DFT results

Crystal  Symmetry  Method  Result
AuIn8Mg2  P4/mmm, tetragonal  r2SCAN  energy above hull (E_hull) 72 meV per atom
BiCs2F6  Fm-3m, cubic  r2SCAN  energy above hull (E_hull) 60 meV per atom; cohesion energy 3.61 eV per atom; theoretical density 4.81 g/cm^3; formation enthalpy with spin-orbit coupling -2.554 eV per atom
AcK3Np2Te6  C2/m, monoclinic  r²SCAN+rVV10  energy above hull (E_hull) 6 meV per atom
GeNY3  Cmcm, orthorhombic  r2SCAN  energy above hull (E_hull) 81 meV per atom; cohesion energy 5.40 eV per atom; density of states at the Fermi energy 0.54 per eV per atom; bare electronic specific heat coefficient γ 6.35 mJ/(mol K²)